Calculated properties

Crystal & Symmetry & Case & Functional & Remark & Result \\
\hline
clean Cu(111) & - & reaction Hf(NMe2)4 → Hf(NMe2)3* + NMe2* (Hf(NMe2)4 = tetrakis(dimethylamido)hafnium) at a full inhibitor layer of methanethiol (bound by MeSH → CH3S* + ½ H2; 6.1 per nm²), less one molecule per cell,, surface cell area 1.48 nm², p = 10 Pa & transition-state theory on rev-vdW-DF2//r²SCAN+rVV10 & not checked against measurements; the inhibitors move aside, over an unknown barrier; with estimated vibrations & log10(k/s⁻¹) from the adsorbed state at 250 °C 6.4 \\
H interstitial in amorphous In-Ga-Zn-O (In:Ga:Zn = 2:2:1) & - & mean value over the sites & DD-PBE0 & a learned potential made the glass; not checked against measurements; only 11 of 32 sites gave a value; in r2SCAN it would probably ionise first at some sites; a larger cell would probably lower r2SCAN's barrier at most sites & lowest E$_b$, metal-bound H → OH, single hop, charge -1 1.26 eV \\
Ga$_{0.75}$Sc$_{0.25}$N in the flat-layer P6_3/mmc-type hexagonal structure (planarity imposed), 4.17% of cation sites occupied by In & - & fully relaxed, single Ga$_{34}$Sc$_{12}$In$_2$N$_{48}$ SQS & r²SCAN+rVV10 & - & ECN of Ga 3.9; average bond length of Ga 1.985 Å; ECN of Sc 4.6; average bond length of Sc 2.121 Å; ECN of In 4.6; average bond length of In 2.159 Å \\
amorphous Al2O3 with 7.2 F per nm² & - & ligand transfer F* + SiCl3(CH3) → Cl* + SiFCl2(CH3), which hands Cl to a top Al atom (originally bonded to 2 O and 2 F), 1.11 nm² cell & r²SCAN+rVV10 & one patch of a glass that a learned potential made; the surface is metastable, as it has a lower form & Cl-Al separation at the saddle point (bond formed in the reaction) 2.34 Å; Si-F separation at the saddle point (bond formed in the reaction) 2.04 Å; Si-Cl separation at the saddle point (bond broken in the reaction) 2.21 Å; F-Al separation at the saddle point (bond broken in the reaction) 1.78 Å; ν$_{imag}$ of the transition state (lower bound) 30 cm-1 \\
a polycrystalline C11b WSi2 interconnect line with a 1 nm nonconducting liner & - & trench twice as deep as wide, 295 K, diffuse walls, grain length three times the conductor's width & r²SCAN + a Boltzmann-Landauer line model & not checked against measurements; some of the line model's inputs missed their lab checks; the grain boundaries' resistance may depend on the cell; the grain boundaries' resistance may not be converged; another form of a grain boundary would change it & interconnect line resistance per unit length, trench width 12 nm 4750 Ω/μm \\
V + Ga system (two neutral atoms in free space) & - & lowest-energy electronic solution found, vs. two non-interacting atoms & scalar-relativistic CCSD(T) & not checked against measurements; less sure, as one determinant describes the pair poorly & two-body interaction energy at 1.5 Å separation 11.11 eV \\
SiH3Cl adsorbed on Si-terminated ZrSi2(021) (axes c < a < b) & - & - & detailed balance with unit sticking on rev-vdW-DF2 & this method missed its lab check on binding energies & log10 of the thermal desorption rate constant k$_{des}$ in s⁻¹ at 200 °C 11.0; log10 of the thermal desorption rate constant k$_{des}$ in s⁻¹ at 300 °C 11.7; log10 of the thermal desorption rate constant k$_{des}$ in s⁻¹ at 400 °C 12.2 \\
sinoite (Si$_2$N$_2$O) & - & vacancy on the O sublattice, charge -1, spin 1/2, about C1 symmetry, nucleus: N with 3 Si at 1.71 to 1.84 Å, 1.84 Å from the atom with the most spin & PBEsol on HSE06 geometries & - & isotropic hyperfine parameter A$_{iso}$ of ¹⁴N 29.3 MHz; nitrogen-14 anisotropic hyperfine parameter (A∥ − a)/2 1.11 MHz; ¹⁴N NQCC -2.14 MHz; atomic spin population (Voronoi partitioning) 0.040 electrons \\
4H-SiC & P63mc & P on Si's site next to a vacancy of Si, 4H polytype, charge -2, spin 1/2, on the hexagonal site of Si and the quasi-cubic site of Si, about C1 symmetry, nucleus: P with 4 C at 1.70 to 1.85 Å, part of the defect, 3.73 Å from the atom with the most spin & DD-PBE0 on HSE06 geometries & - & atomic spin population (Voronoi partitioning) 0.000 electrons \\
2H-WS$_2$ & - & vacancy–Cl complex (V$_{\mathrm{S}}$–Cl$_{\mathrm{S}}$), 2H polytype, at the measured lattice, charge -1, atom: W with 4 S at 2.37 to 2.39 Å and 1 Cl at 2.43 Å, 2.4 Å from the defect & PBEsol ΔSCF on r²SCAN geometries & such values missed their lab check, which had only other elements & binding-energy shift of the W 4f photoemission peak from its position in the defect-free material -1.01 eV \\
Al(acac)(CH$_3$) on the Al/Co-terminated CoAl(110) surface & - & acac: acetylacetonate & rev-vdW-DF2 & this method missed its lab check; the program warned about an electronic state & ΔE$_{form}$ (ref. Al(s), CH$_4$(g), H$_2$O(g), H$_2$(g)) 2.08 eV \\
Br* on clean Mo(110) & - & at an adsorbate coverage of 0.89 per square nanometre & RPBE & - & length of the shortest adsorbate-to-surface Br-Mo bond 2.68 Å \\
amorphous In-Ga-Zn-O (In:Ga:Zn = 5:1:3) & - & O atom (bonded to 1 In and 2 Ga at 1.87 to 2.15 Å), defect-free, melt-quenched sample 4 & r2SCAN meta-GGA & such values missed their lab check; a learned potential made the glass & ¹⁷O quadrupole coupling constant (C_Q) 4.71 MHz; quadrupolar asymmetry 0.09 \\
Ti(0001) + 5.1 Cl nm⁻² (terrace) & - & etch step *TiCl + *Cl → TiCl2(g) (the Ti is an adatom, and takes Cl from the terrace), surface unit cell of 1.19 nm² & rev-vdW-DF2//r²SCAN+rVV10 & not checked against measurements; its electronic state is in doubt; r2SCAN+rVV10's magnetism here may be an artefact; the open-shell product is less sure & reaction energy to the separated products 4.87 eV; desorption energy of the gaseous reaction product 5.00 eV; negative of the adsorption energy of the gaseous product in its most stable adsorbed form found 5.03 eV \\
detachment of (CH$_3$)$_3$CNH$_2$ from the Mo center of Mo((CH$_3$)$_3$CNH$_2$)(NH)* yielding Mo(NH)* and (CH$_3$)$_3$CNH$_2$* on the Mo/N termination of β-Mo$_2$N(001) & - & - & optB88-vdW//rev-vdW-DF2 & the same calculation in rev-vdW-DF2 missed its lab check; no saddle, and the path may rise further & barrier along the proposed path, relative to the adsorbed reactant 0.41 eV \\
Al3Zr & I4/mmm & jump of one host Al atom into a neighboring Al vacancy, 2.95 Å jump with fractional vector 0, -0.5, -0.13, from the 4c Al site to the 4e Al site, D023 structure & r²SCAN + a wind-force scattering model & this method missed its lab check; the scattering model may not suit this case; its sign is often wrong in transition metals & electromigration wind-force coefficient K, Z*$_{wind}$ × ρ, with j parallel to the jump vector (negative = force in the direction of electron flow) -76 uOhm cm; K (= ρ·Z$_{wind}$, j ∥ c, negative along the electron flow) -99 uOhm cm; K (Z$_{wind}$ × ρ, electron wind), j ⊥ c, negative in the direction of electron flow -49 uOhm cm \\
the reaction AlH3* + RhCl3* → AlH3Cl* + RhCl2* on Al/Rh-terminated RhAl(110) & - & - & harmonic transition-state theory on RPBE//rev-vdW-DF2 & no saddle, as the path falls straight to the products & log10 k$_{fwd}$ (s⁻¹ per site, unit coverages) at 200 °C 12.4; log10 k$_{fwd}$ (s⁻¹ per site, unit coverages) at 300 °C 12.5; log10 k$_{fwd}$ (s⁻¹ per site, unit coverages) at 400 °C 12.5; log10(k$_{rev}$/s⁻¹) at 300 °C, per site at unit coverages 2.0 \\
amorphous SiO2 with 4.1 OH per nm² & - & reaction O-H* + Ru(EtCp)2 → O-Ru(EtCp)* + EtCpH (Ru(EtCp)2 = bis(ethylcyclopentadienyl)ruthenium) at a full inhibitor layer of butanoic acid (bound by nPrCOOH + OH* → C4H7O2* + H2O; 3.4 per nm²), less one molecule per cell,, 1.45 nm² cell, gas at 10 Pa & transition-state theory on rev-vdW-DF2//r²SCAN+rVV10 & not checked against measurements; an unconfirmed saddle; one patch of a glass that a learned potential made; the separated products may be too high; the slab has a lower form; with estimated vibrations & common logarithm of the net per-site reaction rate in s⁻¹ at 150 °C, competition from other reactions ignored -18.7; common logarithm of the net per-site reaction rate in s⁻¹ at 250 °C, competition from other reactions ignored -15.8; common logarithm of the net per-site reaction rate in s⁻¹ at 350 °C, competition from other reactions ignored -13.7 \\
originally adsorbate-free amorphous InGaZnO$_4$ following oxygen-to-fluorine exchange (3.4 O removed per nm², 2 F added per O removed) & - & surface unit cell of 1.16 nm² & RPBE//r²SCAN+rVV10 & a rebuilt layer, which a real surface needn't reach; one patch of a glass that a learned potential made & E$_{vac}$(modified) − E$_{vac}$(unmodified), each relative to the potential deep in the slab 0.82 eV \\
HfF$_4$(100) plus one HfF$_4$ unit & - & reaction Hf* + 4 F* + HCOOH(g) → HfF3(HCOO)(g) + HF(g) at the added Hf atom (originally bonded to 6 F), surface unit cell of 1.52 nm² & ωB97M-V//r²SCAN+rVV10 & r2SCAN+rVV10 missed its lab check on which materials etch & overall reaction energy per removed atom 2.32 eV \\
wurtzite CdSe & P63mc & Ru on Cd's site, in the growth that favours it most, with chemical potentials relative to the elements of 0 eV for Ru and -0.63 eV for Cd & r²SCAN+rVV10 with HSE06 band edges & an unsure finite-size correction; not checked against measurements & E$_{form}$ at the VBM (q = +3) 1.65 eV \\
Ge(NH$_2$)$_3$⁺ + NH$_2$ dissociation channel of isolated Ge(NH$_2$)$_4$⁺ & - & - & ωB97M-V//ωB97X-D3(BJ) & not checked against measurements & dissociation energy at 0 K 1.21 eV \\
wurtzite GaN alloyed with Li and Ta at 8.33% and 8.33% of the cation sites, respectively & - & fully relaxed, single Ga$_{40}$Li$_4$Ta$_4$N$_{48}$ SQS, single domain & DFT (PBEsol) & not checked against measurements & piezoelectric stress constant e33 0.84 C/m2; piezoelectric stress constant e31 -0.46 C/m2; piezoelectric stress constant e15 -0.22 C/m2; e$_{31}$,f -0.73 C/m2 \\
product complex of the gas-phase reaction Si(CH3)3(NHSi(CH3)3) + SiF(OH)(OSiH3)2 → Si(CH3)3(OSiF(OSiH3)2) + Si(CH3)3(NH2) & - & singlet; second reactant: a molecular model of a silanol beside a fluoride; surface modeled: silica & PBE0-D3(BJ)//ωB97X-D3(BJ) & not checked against measurements & relative enthalpy at 298 K (vs. separated reactants) -88.6 kJ/mol \\